{"compound": "the first transition state in the aqueous cleavage of the Si-N bond of Si(NHSiH3)(OH)2-NHSiH3 (a cluster model of silicon nitride) by H3PO4 with H3O⁺", "system": "3 further explicit waters, etchant at 1 mol/L, its parts already together, associative path; at this point: Si-O forms", "method": "ωB97M-V/SMD//B3LYP-D4", "bond order (Wiberg) of the Si–N linkage to the departing fragment": 0.81, "net atomic charge of the silicon centre from intrinsic atomic orbitals [e]": 1.83, "q_IAO(leaving N) [e]": -1.19, "Wiberg bond index of the forming Si–O bond": 0.17}
{"compound": "Nb2O5 in non-crystalline form", "system": "reaction Nb-O + NH3 → Nb-NH2 + H-O of one molecule with one Nb-O bond, one site chosen for a low-lying TS, d(Nb–O) = 1.84 Å, ∠Nb–O–Nb = 132°, 5 O on the attacked Nb, 2 Nb on the leaving O", "method": "r²SCAN+rVV10", "remark": "this method missed its lab check on reaction energies; a learned potential made the glass; other bonds change too; the search is unsure in glasses with a metal", "product-state energy with the free molecule plus empty glass as the zero of energy (negative = more stable) [eV]": -1.24}
{"compound": "CC(O)CHC(CF)O* → CC(O)CHC(C)O* + F* on Al/Cu-terminated η2-CuAl(001) (axes b < c < a)", "method": "rev-vdW-DF2", "remark": "this method missed its lab check; the surface itself rearranges", "activation energy (Ea) relative to the adsorbed reactant state [eV]": 0.15}
{"compound": "O(2×1)/W(110) with threefold-hollow adsorption at θ_O = 0.5", "system": "C atom (in C2H5Zn; bonded to 3 H and C) of the adsorbed product of the step ZnEt2 → ZnEt* + Et*, adsorbed at a surface density of 0.88 × 10¹⁴ per cm²", "method": "PBEsol ΔSCF on r²SCAN+rVV10 geometries", "remark": "not checked against measurements; the product may have lower forms", "ΔBE (C 1s, adsorbate-free surface WF added) vs. C bonded to 3 H and C in DEZn gas [eV]": -0.96}
{"compound": "Ru", "space_group": "P63/mmc", "system": "randomly placed Ta atoms on Ru sites, 12.0 per 100 lattice sites", "method": "r²SCAN on PBEsol geometries", "density of states at the Fermi level [states/(eV atom)]": 0.77}
{"compound": "OsSi", "space_group": "Pm-3m, cubic", "system": "freestanding 3.09-nm-thick (100)-oriented thin film, 21 atomic planes, both outermost planes Si, [010] transport at 300 K, from projections onto atom-centered spheres", "method": "DFT (r2SCAN)", "remark": "magnetic here, unlike the bulk, perhaps spuriously; functionals differ widely on its moments; another spin state competes", "fraction of the ballistic conductance carried by surface states (more than 75% of their weight within 5 Å of the surface) [%]": 30}
{"compound": "amorphous indium gallium zinc oxide with an atomic ratio of In:Ga:Zn = 4:1:1", "system": "metal atom (of those within 4 Å) whose 1s level changes most at an O vacancy (charge +2)", "method": "HSE06 on r²SCAN geometries", "remark": "such values missed their lab check, which had only other elements; a learned potential made the glass; most sites include a lasting rearrangement of the glass", "mean abs(C_Q) of ¹¹⁵In over 22 sites where the atom is In [MHz]": 256, "¹¹⁵In quadrupole coupling e²qQ/h (C_Q), smallest magnitude among 22 sites occupied by In [MHz]": 99, "maximum magnitude of the ¹¹⁵In quadrupolar coupling constant C_Q over 22 In sites [MHz]": 413, "1σ width of the distribution of indium-115 quadrupolar coupling (C_Q) magnitudes over 22 In sites [MHz]": 82}
{"compound": "rock-salt MgO", "system": "missing Mg atom, spin state with total moment 4 μB for defect charge +2 and 3 μB for defect charge +1", "method": "DFT (r2SCAN)", "remark": "the spin is unsure; one charge would lose its carrier to a band; depends on the cell's size; such barriers missed their lab check, and real ones can be far lower", "classical hole capture barrier at charge +1 from the configuration coordinate diagram [eV]": 0.37, "activation barrier for capture of a hole at charge +1, Marcus model [eV]": 0.37}
{"compound": "barium-doped Hf0.75Zr0.25O2, antipolar orthorhombic phase (Pbca), 3.12% of cation sites doped, 1.56% of oxygen sites vacant as compensation", "system": "fully relaxed, single Hf23Zr8BaO63 SQS", "method": "r²SCAN+rVV10", "effective coordination of O atoms": 3.3, "average first-shell bond length of O [Å]": 2.133}
{"compound": "the reaction OCFO* → CFO* + O* on Ir(100)", "method": "harmonic transition-state theory on rev-vdW-DF2", "remark": "this method missed its lab check on barriers", "200 °C forward rate constant, log10(k/s⁻¹)": 5.5, "300 °C forward rate constant, log10(k/s⁻¹)": 6.7, "400 °C forward rate constant, log10(k/s⁻¹)": 7.5, "300 °C reverse rate constant per site at unit coverages, log10(k/s⁻¹)": 6.5}
{"compound": "hydroxylated anatase TiO2(001) with 4.7×10¹⁴ cm⁻² terminal OH groups", "system": "reaction O-H* + O-TiF3* → (O)2TiF2* + HF (later ligand exchange; following O-H* + TiF4 → O-TiF3* + HF; the grafted Ti is bonded to one O and one OH of the surface), in-plane supercell area 1.28 nm²", "method": "transition-state theory on HSE06-D3(BJ)//r²SCAN+rVV10", "remark": "r2SCAN+rVV10 missed its lab check on barriers; the products lie above the transition state", "log10 of the rate coefficient for crossing the barrier, in s⁻¹, at 100 °C": 5.7, "log10 of the rate coefficient for crossing the barrier, in s⁻¹, at 200 °C": 7.2, "log10 of the rate coefficient for crossing the barrier, in s⁻¹, at 300 °C": 8.2, "log10 of the rate coefficient for crossing the barrier, in s⁻¹, at 400 °C": 9.0}
{"compound": "(110) MgF2", "system": "ligand transfer F* + AlCl(CH3)2 → CH3* + AlFCl(CH3), which hands CH3 to a top Mg atom (originally bonded to 5 F), 1.58 nm² slab cell", "method": "RPBE//r²SCAN+rVV10", "remark": "r2SCAN+rVV10 missed its lab check on barriers; a higher saddle may lie on the way; a lower path may exist; the barrier may be largely the molecule's release from another site; the product has a lower form; the saddle may be that of another motion", "effective barrier including desorption, defined as the largest rise from any state to a later state [eV]": 2.94}
{"compound": "C", "space_group": "Fd-3m", "system": "O on C's site next to Sn on C's site, charge +1, spin 1/2, about Cs symmetry, nucleus: O with 2 C at 1.45 Å and 1 Sn at 1.88 Å, part of the defect, 2.09 Å from the atom with the most spin", "method": "hybrid DFT (HSE06)", "l = 1 component of the spin population in the atom's PAW sphere [electrons]": 0.051}
{"compound": "low-cristobalite SiO2(101) (single-silanol coverage: 4.9 nm⁻²)", "system": "gain peak (mostly the antisymmetric deformation of CH3 bonded to C; the lower in wavenumber of 2 such) in the infrared difference spectrum (after less before, reacting groups only, field normal to the surface, 20 cm-1 line width) of the step O-H* + Hf(MeCp)2Me(OMe) → O-Hf(MeCp)2Me* + MeOH, 1.6 nm² per periodic cell", "method": "r²SCAN+rVV10", "remark": "such values missed their lab check in r2SCAN+rVV10; the product may have lower forms", "band position (harmonic approximation) [cm⁻¹]": 1470}
{"compound": "hexagonal La2O3", "space_group": "P-3m1, trigonal", "system": "pair made of Zr incorporated on the La sublattice and N incorporated on the O sublattice, charge +3, spin 1/2, on the O site with 4 La at a mean 2.39 Å, about C1 symmetry, nucleus: O with 1 Zr at 2.14 Å and 4 La at 2.70 to 2.94 Å, 2.73 Å from the atom with the most spin", "method": "hybrid DFT (HSE06)", "l = 1 component of the spin population in the atom's PAW sphere [electrons]": 0.019}
{"compound": "am-In2O3", "system": "In atom (bonded to 5 O; 3.09 Å from the defect) at an O vacancy with one H 2.8 Å away (charge -1; as H on metal; the missing O was bonded to 4 In; the metals nearest to the vacant site are In at 1.8 Å, In at 2.1 Å, In at 2.1 Å, In at 2.6 Å and In at 3.7 Å)", "method": "LAK on r²SCAN geometries", "remark": "such values missed their lab check, which had only other elements; a learned potential made the glass; it may ionize in a larger cell; metals trap two of the electrons, and in HSE06 such forms are almost never as stable as charge +1", "nuclear quadrupole interaction constant C_Q(¹¹⁵In) [MHz]": 344}
{"compound": "ZnSnO3 in non-crystalline form", "system": "reaction Zn-O + H2 → Zn-H + H-O of one molecule with one Zn-O bond, single site chosen for a low-energy product: bond length 1.88 Å, Zn under attack bound to 4 O, departing O bound to 3 Zn with angles of 97° and 101° to that bond", "method": "r²SCAN+rVV10", "remark": "this method missed its lab check on reaction energies; a learned potential made the glass; other bonds change too; the search is unsure in glasses with a metal; reducing the cations instead may be far more favourable; the molecule falls apart with no barrier", "reaction free energy (25 °C, 1 bar of each gas) [eV]": 0.75, "reaction free energy (400 °C, 1 bar of each gas) [eV]": 1.24, "reaction free energy (900 °C, 1 bar of each gas) [eV]": 1.90}
{"compound": "the reaction CHCHCCHCHCHCC* + O* → CHCHCCCHCHCC* + OH* on Rh(100)", "method": "harmonic transition-state theory on RPBE//rev-vdW-DF2", "lg(kf/s⁻¹) at 200 °C, site-normalised, unit coverages": -0.4, "lg(kf/s⁻¹) at 300 °C, site-normalised, unit coverages": 1.9, "lg(kf/s⁻¹) at 400 °C, site-normalised, unit coverages": 3.6, "300 °C reverse rate constant per site at unit coverages, log10(k/s⁻¹)": 0.8}
{"compound": "the gas-phase dissociation TaCl4(Me-amd)⁺ → TaCl3(Me-amd)⁺ + Cl", "system": "Me-amd: N,N'-dimethylacetamidinato", "method": "ωB97M-V//ωB97X-D3(BJ)", "remark": "not checked against measurements", "energy of dissociation at 0 K [eV]": 1.59}
{"compound": "amorphous indium gallium zinc oxide with an atomic ratio of In:Ga:Zn = 3:2:1", "system": "O atom (bonded to 3 In and 1 Zn at 2.07 to 2.20 Å), sample 6, generated by quenching, no defect introduced", "method": "LAK on r²SCAN geometries", "remark": "such values missed their lab check; a learned potential made the glass", "¹⁷O quadrupole coupling C_Q (eQV_zz/h) [MHz]": 1.98}
{"compound": "gallium zinc oxide (amorphous, 5 Ga per 1 Zn)", "system": "O atom (bonded to 2 Ga and 1 Zn; 3.24 Å from the defect) at interstitial H (charge -1; as H on metal; nearest metals Ga at 1.5 Å, Ga at 2.5 Å, Ga at 2.8 Å, Ga at 2.9 Å and Ga at 2.9 Å)", "method": "DFT (r2SCAN)", "remark": "such values missed their lab check; a learned potential made the glass; usually not the lowest form at this charge; includes a lasting rearrangement of the glass", "¹⁷O quadrupole coupling C_Q (eQV_zz/h) [MHz]": 3.72, "ηQ": 0.58}
{"compound": "wurtzite GaN", "system": "pair made of Cd incorporated on the Ga sublattice and Cd incorporated on the Ga sublattice, spin state with total moment 2 μB for defect charge 0 and 1 μB for defect charge -1", "method": "HISS", "remark": "the carrier changes its orbital on the way; such barriers missed their lab check, and real ones can be far lower", "activation barrier for capture of a hole at charge -1, Marcus model [eV]": 0.00}
{"compound": "unmodified aluminum (111)", "system": "ordered monolayer of the phosphonic acid C11H23O3P (R-PO(OH)2 → RPO3H* + ½ H2, R = undec-10-enyl), areal density 4.84 nm⁻², 1-molecule supercell", "method": "optB88-vdW on rev-vdW-DF2 geometries", "remark": "not checked against measurements; noisy by about 0.05 eV", "WF of the uncoated surface [eV]": 4.26}
{"compound": "a free-standing (101) film of 6 cation layers cut from anatase (I41/amd) TiO2", "system": "2×1 cell, bare, doped with 1 Be for Ti and 1 O vacancy per 39 Å² cell, dopants in the middle layers", "method": "LDA on r²SCAN+rVV10 geometries", "remark": "not checked against measurements", "solution energy (taking up wurtzite BeO and giving off rutile TiO2) [eV per Be]": 2.368, "absolute change on doping in the vacuum-level difference between the two faces [eV]": 0.17}
{"compound": "rhombohedral perovskite AlLaO3", "system": "Be incorporated on the La sublattice", "method": "r²SCAN with HSE06 band edges + a polaron self-interaction correction", "remark": "such peaks were too low in GaN; this method missed its lab check on levels", "emission peak energy for radiative electron capture in charge state 0 [eV]": 3.36}
{"compound": "Si on Al's site near the interface of Al2O3 on Si(001)", "system": "1.6 Å from the lower Si(001) interface (interface 2) into the amorphous Al2O3, bonded to 4 O atoms", "method": "hybrid DFT (HSE06)", "remark": "one site in one model; shallow levels aren't counted", "stable charge state throughout the Si band gap [e]": 1}
{"compound": "the reaction MoOF4* → MoOF3* + F* on Mo(110) precovered with 10.7 F per nm²", "system": "1.12 nm² cell", "method": "r²SCAN+rVV10//rev-vdW-DF2", "remark": "the same calculation in rev-vdW-DF2 missed its lab check on clean surfaces' barriers; the layer has a lower arrangement that the search missed; the layer rearranges into a higher form than its reference, and a lower one may exist", "apparent activation barrier, referenced to the gas-phase reactant [eV]": -2.87, "change in transition-state energy from the clean surface, with both energies relative to the gas [eV]": 1.23}
{"compound": "clean C54-TiSi2(001)", "system": "O atom (bonded to C and Ti; one of 2 alike) of intact adsorbed Ti(OiPr)4, adsorbed at a surface density of 0.64 × 10¹⁴ per cm²", "method": "r²SCAN ΔSCF on r²SCAN+rVV10 geometries", "remark": "not checked against measurements; the thin slab distorts; the surface is metastable, as it has a lower form", "core-level O 1s binding-energy shift (relative to O bonded to C and Ti in gaseous Ti(OiPr)4, after adding the adsorbate-free surface's work function) [eV]": -1.74, "initial-state part of the O 1s shift (relative to O bonded to C and Ti in gaseous Ti(OiPr)4, after adding the adsorbate-free surface's work function) [eV]": 0.22, "final-state (screening) part of the O 1s shift (relative to O bonded to C and Ti in gaseous Ti(OiPr)4, after adding the adsorbate-free surface's work function) [eV]": -1.96}
{"compound": "Rh adatom at a close-packed Au(100) step", "method": "r²SCAN+rVV10", "remark": "this method missed its lab check on metal adatoms; functionals disagree on its spin; one such structure, met by chance", "adsorption energy from the free atom, once it has entered or rearranged the surface [eV]": -4.527}
{"compound": "HfO2", "space_group": "Pca21, orthorhombic", "system": "pair made of Si incorporated on the Hf sublattice and Mg incorporated on the Hf sublattice, charge -3, spin 1/2, about C1 symmetry, nucleus: O with 1 Si at 1.70 Å and 2 Hf at 2.08 to 2.23 Å, 1.7 Å from the atom with the most spin", "method": "hybrid DFT (HSE06)", "remark": "the electron may be partly the host's own; the sign means little, as η is near 1", "e²qQ/h for ¹⁷O [MHz]": -3.64, "quadrupolar asymmetry parameter ηQ": 1}
{"compound": "titanium-doped GeO2 in the rutile (P42/mnm) structure (Ti on 6.25% of Ge sites, 2.2×10²¹ Ti atoms per cm³)", "system": "periodically repeated neutral dopants, lattice constants fixed at the undoped r2SCAN values, no SOC", "method": "TASK on r²SCAN geometries", "remark": "not checked against measurements", "electron–dopant coupling strength (RMS matrix element × cell volume, Δk = 0.90 Å⁻¹, 1.89 eV from the CB edge) [eV Å³]": 38}
{"compound": "amorphous indium gallium zinc oxide with an atomic ratio of In:Ga:Zn = 2:1:1", "system": "Zn atom (bonded to 4 O; 3.91 Å from the defect) at an O vacancy (charge 0; the missing O was bonded to 1 In and 2 Ga; nearest metals In at 1.6 Å, Ga at 1.7 Å, Ga at 2.2 Å, Zn at 3.4 Å and Zn at 3.5 Å)", "method": "DFT (r2SCAN)", "remark": "not checked against measurements; a learned potential made the glass; with the core hole its sign may differ", "ΔEB(Zn 1s, initial state) with respect to the pristine-film Zn average [eV]": 0.00, "initial-state ΔBE(Zn 1s) vs. the same atom without the defect [eV]": -0.16}